Calculated properties

With optB88-vdW, we obtain for SnGe3S2Se2 (space group Pm) a formation energy of -0.4 eV/atom.